Simulation summary

1. Cs2 H6 Mg1 Mn1 (space group P$\bar{3}$m1): r²SCAN electron effective mass in the ab plane 1.7 m_e, electron m* (∥ c) 1.8 m_e
2. Ga2SnBr6 (space group R3): r2SCAN+rVV10 electron effective mass in the ab plane 0.68 m_e, electron m* (∥ c) 1.7 m_e
3. O1 S1 Sr1 Zn1 (space group Pnma): r²SCAN m$_e$*[010] 0.24 m_e, electron m* (∥ c) 0.30 m_e, electron m* (∥ a) 0.40 m_e
4. La3 O6 V1 (space group Cmc2$_1$): r2SCAN+U electron m* (∥ a) 1.7 m_e, m$_e$*[010] 2.3 m_e, electron m* (∥ c) 4.2 m_e
5. Cl10 K4 Mn3 (space group I4/mmm): r2SCAN+U+rVV10 electron effective mass in the ab plane 1.2 m_e
6. C$_9$H$_{18}$AgClN$_6$S$_3$ (space group R3c): r2SCAN+rVV10 electron effective mass in the ab plane 8.1 m_e, electron m* (∥ c) 6.2 m_e
7. Fr2Zr(PO4)2 (space group P-3m1): r²SCAN electron effective mass in the ab plane 0.90 m_e
8. Ag1 F6 Ir1 Li1 (space group C2/c): r²SCAN effective mass of electrons at an angle of 23° to [101] 3.4 m_e, m$_e$*[010] 10 m_e, effective mass of electrons at an angle of 13° to [10$\bar{1}$] 42 m_e
9. Ag1 Dy1 Ra1 Te3 (space group Cmcm): r2SCAN+rVV10 electron m* (∥ a) 0.30 m_e, m$_e$*[010] 0.79 m_e, electron m* (∥ c) 0.93 m_e
10. F12 Ge5 (space group P2$_1$/c): r2SCAN+rVV10 m$_e$*[010] 1.4 m_e, effective mass of electrons along the ab-plane normal 1.5 m_e, electron m* (∥ a) 4.5 m_e
11. Sr2NbMoO6 (space group P21/c): r2SCAN+U m$_e$*[010] 0.51 m_e, electron m* (∥ a) 0.57 m_e
12. Cs2 Li2 Pa1 Se4 (space group C2/m): r2SCAN+rVV10 m$_e$*[010] 3.2 m_e, electron m* (∥ c) 12 m_e
13. Ca2 Mg1 O6 Te1 (space group C2/m): r²SCAN m$_e$*[010] 0.47 m_e, electron effective mass at 12° from the normal to the bc plane 0.58 m_e, electron effective mass m$_e$* at 12° from c 0.67 m_e
14. F5 Te1 Tl1 (space group Pnma): r2SCAN+rVV10 m$_e$*[010] 0.75 m_e, electron m* (∥ c) 1.0 m_e, electron m* (∥ a) 18 m_e
15. Li3LuS3 (space group R-3): r²SCAN electron effective mass in the ab plane 0.90 m_e, electron m* (∥ c) 6.3 m_e
16. As2 Na8 Te1 (space group Immm): r2SCAN+rVV10 m$_e$*[010] 0.13 m_e, electron m* (∥ a) 0.14 m_e, electron m* (∥ c) 0.15 m_e
17. Fe2 O3 Se2 Sm2 (space group I4/mmm): r²SCAN electron effective mass in the ab plane 13 m_e
18. Rb3Bi3SnS8 (space group R-3m): r2SCAN+rVV10 electron effective mass in the ab plane 0.48 m_e, electron m* (∥ c) 0.72 m_e
19. N3 W1 Yb1 (space group C2/c): r²SCAN effective mass m$_n$* for electrons 5° away from the a axis 14 m_e, m$_e$*[010] 19 m_e, electron mass 5° off the ab-plane normal 42 m_e
20. Mg3PuN4 (space group P2/c): r²SCAN electron mass 8° off the ab-plane normal 0.73 m_e, effective mass m$_n$* for electrons 8° away from the a axis 5.0 m_e
21. I6 In2 Na1 Pu1 (space group R3): r2SCAN+rVV10 electron effective mass in the ab plane 24 m_e, electron m* (∥ c) 16 m_e
22. CsCdP3O9 (space group Pnma): r²SCAN m$_e$*[010] 0.51 m_e, electron m* (∥ c) 0.52 m_e, electron m* (∥ a) 0.57 m_e
23. Cu1 Ir1 O6 Ta1 (space group P4$_2$nm): r²SCAN electron effective mass in the ab plane 2.1 m_e, electron m* (∥ c) 3.0 m_e
24. As4 Ca5 P4 (space group C2/m): r²SCAN m$_e$*[010] 0.36 m_e, electron effective mass at 8° from the normal to the bc plane 0.37 m_e, electron effective mass m$_e$* at 8° from c 2.7 m_e
25. B2 O6 Sr3 (space group R$\bar{3}$c): r²SCAN electron effective mass in the ab plane 0.58 m_e, electron m* (∥ c) 0.36 m_e
26. Cs2 F8 I1 K1 (space group I$\bar{4}$m2): r²SCAN electron effective mass in the ab plane 6.3 m_e, electron m* (∥ c) 6.4 m_e
27. Na3 Pu1 Sc2 Se6 (space group C2/m): r²SCAN effective mass m$_n$* for electrons 2° away from the a axis 5.1 m_e, m$_e$*[010] 9.5 m_e, electron mass 2° off the ab-plane normal 36 m_e
28. Mg2 Mn1 Se3 (space group Imm2): r2SCAN+rVV10 electron m* (∥ a) 0.55 m_e, electron m* (∥ c) 0.56 m_e, m$_e$*[010] 0.64 m_e
29. ordered Rb$_{1.5}$K$_{0.5}$NpTe$_3$ (space group C2/m): r2SCAN+rVV10 electron effective mass at 7° from the normal to the bc plane 40 m_e
30. F4 Na1 Zn1 (space group P2$_1$/c): r²SCAN electron effective mass m$_e$* at 3° from c 2.6 m_e, m$_e$*[010] 5.5 m_e, electron effective mass at 3° from the normal to the bc plane 24 m_e
31. C$_6$H$_9$ClN$_2$O$_6$S (space group P2$_1$): r2SCAN+rVV10 electron effective mass m$_e$* at 12° from c 1.9 m_e, electron effective mass at 12° from the normal to the bc plane 2.4 m_e, m$_e$*[010] 7.2 m_e
32. C$_4$H$_8$N$_{16}$O$_2$ (space group P$\bar{1}$): r2SCAN+rVV10 effective mass of electrons at an angle of 9° to the crystallographic b axis 5.9 m_e, effective mass of electrons at an angle of 21° to [111] 16 m_e